Calculated properties

Crystal & System & Theory & Remark & Result \\
\hline
hydrolysis of the Si–N bond in the SiCN cluster model Si(NH$_2$)$_3$-N(CH$_3$)SiH$_3$ by H2O in aqueous solution & 3 additional explicit water molecules, pure water, associative mechanism & r2SCAN-D4/SMD//B3LYP-D4 & this method missed its lab check & Gibbs free energy of the reactant complex relative to the separated reactants at 25 °C 0.6 kJ/mol; relative free energy of the second transition structure (H transfer) at 25 °C, with the sum of the isolated reactants set to zero 1.7 kJ/mol; ΔG(separated reactants → adduct Int2) at 25 °C -13.7 kJ/mol; TS3 free energy referenced to the free reactants (Si-O bond making, 25 °C) 46.6 kJ/mol \\
aqueous etch step in which H$_3$PO$_4$ breaks the Si-O bond of the Hf-silicate cluster SiF$_3$-OHf(OH)$_3$ & 3 additional explicit water molecules, 1 M etchant, associative mechanism & r2SCAN-D4/SMD//B3LYP-D4 & this method missed its lab check; includes the metal's uptake of water; the metal may hold too few waters; forms with a further bridge, which can be much lower, were left out & Gibbs free energy of the reactant complex relative to the separated reactants at 25 °C -63.1 kJ/mol; relative Gibbs energy of TS1 (Si-O formation, 25 °C, separated reactants taken as zero) -31.8 kJ/mol; Gibbs free energy at 25 °C of adduct intermediate Int1 referenced to the infinitely separated reactants -60.1 kJ/mol; relative free energy of the second transition structure (H transfer) at 25 °C, with the sum of the isolated reactants set to zero -24.7 kJ/mol; ΔG(separated reactants → adduct Int2) at 25 °C -38.0 kJ/mol; TS3 free energy vs. free reactants (Si-O bond rupture, 25 °C) -5.6 kJ/mol \\
cleavage of the Si–O bond by H$_3$PO$_4$ in water for the Si(OH)F$_2$-OSiH$_3$ cluster model of SiO$_2$ & 6 additional explicit water molecules, 1 M etchant, associative mechanism & LC-ωPBE-D3(BJ)/SMD//B3LYP-D4 & this method missed its lab check & Gibbs free energy of the reactant complex relative to the separated reactants at 25 °C 14.4 kJ/mol; relative Gibbs energy of TS1 (Si-O formation, 25 °C, separated reactants taken as zero) 30.1 kJ/mol; Gibbs free energy at 25 °C of adduct intermediate Int1 referenced to the infinitely separated reactants 22.1 kJ/mol; ΔG(separated reactants → adduct Int2) at 25 °C 51.4 kJ/mol; relative free energy of the product complex (PC) at 25 °C, with the sum of the isolated reactants set to zero 34.8 kJ/mol \\
the aqueous cleavage of the Si-C bond of SiF3-CH2SiH3 (a cluster model of SiC or SiCO) by two HF & 3 further explicit waters, etchant at 1 mol/L, its parts already together, associative path & DLPNO-CCSD(T)/CBS//B3LYP-D4 plus ωB97M-V/SMD solvation & this method missed its lab check & Gibbs free energy of the reactant complex relative to the separated reactants at 25 °C 32.5 kJ/mol; free energy of TS1 (Si–F formation with H transfer) relative to the isolated reactants at 25 °C 53.3 kJ/mol; Gibbs free energy of the intermediate (adduct) relative to the separated reactants at 25 °C 38.9 kJ/mol; Gibbs energy of the second transition state relative to the separated reactants, Si–F forms, Si–C breaks and H transfer, 25 °C 153.0 kJ/mol; relative free energy of the product complex (PC) at 25 °C, with the sum of the isolated reactants set to zero -81.8 kJ/mol \\
Ge(GeH$_3$)(OH)F-GeH$_3$ + CH3COOOH reaction (aqueous Ge-Ge oxidation, cluster model of Ge) & stepwise oxidation mechanism, 3 additional explicit waters, etchant concentration 1 mol/L & r2SCAN-D4/SMD//B3LYP-D4 & this method missed its lab check & Gibbs free energy of the reactant complex relative to the separated reactants at 25 °C 15.5 kJ/mol; free energy of activation from the separated reactants to the first transition state at 25 °C (Ge–O bond formation with 3 hydrogen transfers) 38.9 kJ/mol; Gibbs free energy of the intermediate (adduct) relative to the separated reactants at 25 °C 34.4 kJ/mol; ΔG(25 °C) for separated reactants → TS2 (Ge–Ge and O–O cleavage with Ge–O formation and H transfer) 48.8 kJ/mol; relative free energy of the product complex (PC) at 25 °C, with the sum of the isolated reactants set to zero -357.9 kJ/mol \\
Si–C bond breaking by HF$_2$⁻ ions in aqueous solution for Si(OH)$_3$–CH$_2$OH, a cluster model of an unexposed or plasma-treated low-k dielectric film & 3 additional explicit water molecules, 1 M etchant, associative mechanism & DLPNO-CCSD(T)/CBS//B3LYP-D4 plus ωB97M-V/SMD solvation & this method missed its lab check & Gibbs free energy of the reactant complex relative to the separated reactants at 25 °C 11.6 kJ/mol \\
oxidation of the Ge–H bond in GeH$_3$-H by ClO⁻ in water & 3 additional explicit water molecules, 1 M etchant, single-step oxidation & ωB97M-V/C-PCM//B3LYP-D4 & this method missed its lab check & Gibbs free energy of the reactant complex relative to the separated reactants at 25 °C 36.5 kJ/mol; Gibbs energy of the transition state relative to the separated reactants (Ge-O forms, H-O forms, Ge-H breaks and O-Cl breaks, 25 °C) 131.9 kJ/mol; relative free energy of the product complex (PC) at 25 °C, with the sum of the isolated reactants set to zero -321.7 kJ/mol \\
Si-Br bond cleavage in Si(SiH$_3$)$_3$-Br (cluster model of halogen-etched Si) by aqueous OH⁻ & 1 M etchant, no further explicit water, direct path not via an adduct & LC-ωPBE-D3(BJ)/SMD//B3LYP-D4 & this method missed its lab check; with so few waters the separated reactants lie too high, so the etchant seems too reactive & Gibbs free energy of the reactant complex relative to the separated reactants at 25 °C 19.3 kJ/mol; relative free energy of the product complex (PC) at 25 °C, with the sum of the isolated reactants set to zero -129.8 kJ/mol \\